formula; system; method; remark; result
Y(EtCp)3 adsorbed on hydroxylated α-Al2O3(0001), with 15.3 bridging OH per nm²; adsorbed without dissociation, 0.73/nm²; r2SCAN+rVV10; -; "smallest interatomic distance between non-bonded adsorbate C and surface H atoms 2.39 Å; largest change in d(Y–C) from the free to the adsorbed molecule 0.088 Å"
benzaldehyde adsorbed on diamond(100)-(2×1), with one H on each dimer atom; adsorbed without dissociation, 0.99/nm²; r2SCAN+rVV10; -; smallest interatomic distance between non-bonded adsorbate C and surface H atoms 2.50 Å
CH4/rutile SnO2(110), hydroxylated (terminal OH: 4.7 nm⁻², bridging OH: 4.7 nm⁻²); adsorbed without dissociation, 0.78/nm²; r2SCAN+rVV10; -; "smallest interatomic distance between non-bonded adsorbate C and surface H atoms 2.74 Å; largest change in d(C–H) from the free to the adsorbed molecule 0.002 Å"
benzene adsorbed on amorphous SiO2 with 2.1 OSiMe3 and 2.1 OH per nm²; adsorbed without dissociation, 0.69/nm²; r2SCAN+rVV10; "one small patch, and a learned potential made the glass; the surface is metastable, as it has a lower form"; smallest interatomic distance between non-bonded adsorbate C and surface H atoms 2.30 Å
thiophene adsorbed on TiN(111), with a full layer of O in the places of the next N, and H on one O in three; adsorbed without dissociation, 1.08/nm²; r2SCAN+rVV10; an idealized termination; smallest interatomic distance between non-bonded adsorbate C and surface H atoms 2.10 Å
CH4 adsorbed on amorphous Si2N2O with 1.7 NH2, 3.4 OH and 3.4 NH per nm²; coverage 0.85 per nm², intact; r2SCAN+rVV10; "one small patch, and a learned potential made the glass; the surface is metastable, as it has a lower form"; "smallest interatomic distance between non-bonded adsorbate C and surface H atoms 2.61 Å; largest change in d(C–H) from the free to the adsorbed molecule 0.003 Å"
aniline adsorbed on Si0.5Ge0.5(100)-(2×1), with one H on each dimer atom; adsorbed without dissociation, 0.82/nm²; r2SCAN+rVV10; one random arrangement of the alloy; smallest interatomic distance between non-bonded adsorbate C and surface H atoms 2.62 Å
1,3-dimethylimidazol-2-ylidene adsorbed on amorphous Si3N4 with 4.3 NH2 and 4.3 NH per nm²; adsorbed without dissociation, 0.86/nm²; r2SCAN+rVV10; "one small patch, and a learned potential made the glass; the surface is metastable, as it has a lower form"; smallest interatomic distance between non-bonded adsorbate C and surface H atoms 2.02 Å
benzotriazole adsorbed on Si(111), with one H on each top Si atom; adsorbed without dissociation, 0.87/nm²; r2SCAN+rVV10; -; smallest interatomic distance between non-bonded adsorbate C and surface H atoms 2.67 Å